DFT results

| formula | space group | functional | result |
|---|---|---|---|
| LaNi4CuGa2 | No. 166 | r2SCAN meta-GGA | 5d-projected local density of states at the Fermi level per eV per lanthanum atom 0.59; 4f-projected local density of states at the Fermi level per eV per lanthanum atom 0.081; 3d-projected local density of states at the Fermi level per eV per nickel atom 0.40; 3d-projected local density of states at the Fermi level per eV per copper atom 0.13; 4s-projected local density of states at the Fermi level per eV per gallium atom 0.049; 4p-projected local density of states at the Fermi level per eV per gallium atom 0.29 |
| Hf3Fe4Ge2Si2 | No. 71 | r2SCAN meta-GGA | 5d-projected local density of states at the Fermi level per eV per hafnium atom 0.46; 3d-projected local density of states at the Fermi level per eV per iron atom 0.82; 4s-projected local density of states at the Fermi level per eV per germanium atom 0.008; 4p-projected local density of states at the Fermi level per eV per germanium atom 0.11; 3p-projected local density of states at the Fermi level per eV per silicon atom 0.12 |
| CdSnGeAsP | No. 1 | r2SCAN meta-GGA | 4d-projected local density of states at the Fermi level per eV per cadmium atom 0.001; 5s-projected local density of states at the Fermi level per eV per tin atom 0.010; 5p-projected local density of states at the Fermi level per eV per tin atom 0.025; 4s-projected local density of states at the Fermi level per eV per germanium atom 0.016; 4p-projected local density of states at the Fermi level per eV per germanium atom 0.019; 4s-projected local density of states at the Fermi level per eV per arsenic atom 0.011 |
| ScTiTe4 | No. 10 | r²SCAN+rVV10 | 3d-projected local density of states at the Fermi level per eV per scandium atom 0.17; 3d-projected local density of states at the Fermi level per eV per titanium atom 0.29; 5s-projected local density of states at the Fermi level per eV per tellurium atom 0.006; 5p-projected local density of states at the Fermi level per eV per tellurium atom 0.36 |